1. AgTl2AsSe4 in P1, Hg-on-Ag substitution, substitution level 1/4: MS0 (remark: doubtful: it includes the strain energy of another functional's geometry) ΔE_sub 0.79 eV
2. AuCu5Zn2 in Pbam, Pt substituting for Au, 1 in 4: r2SCAN+rVV10 ΔE_sub -0.78 eV
3. Nb3Te4 in P6_3/m, Cd-on-Nb substitution, substitution level 1/18: DFT (PBEsol) ΔE_sub 1.84 eV
4. NbPd9Ag2 in P4/mmm, Pt substituting for Pd (site 1 of 4), 1 in 18: r2SCAN meta-GGA ΔE_sub -0.38 eV
5. Nb2MoSe2Te4 in P3m1, P-on-Se substitution (site 1 of 2), substitution level 1/8: HSE06 hybrid DFT (remark: doubtful: it includes the strain energy of another functional's geometry) ΔE_sub 1.14 eV
6. hexagonal VB2, Na-on-vanadium substitution, substitution level 1/8: DFT (PBEsol) ΔE_sub 3.87 eV
7. Ta2Rh5Ni in Pbam, Fe-on-Ni substitution, substitution level 1/4: DFT (PBEsol) ΔE_sub 0.42 eV
8. In2CrAlO6 in R3, Hg substituting for Al, 1 in 4: HSE06 hybrid DFT (remark: doubtful: the run may have ended in a false, metastable or unconverged electronic or spin state) ΔE_sub 9.78 eV